First-principles data

1. Y₅InN₆ (#10), +2.4% equibiaxial strain in (010): HSE06 longest Y bond length in the first coordination shell 2.512 Å, strain perpendicular to the (010) plane -1.156 %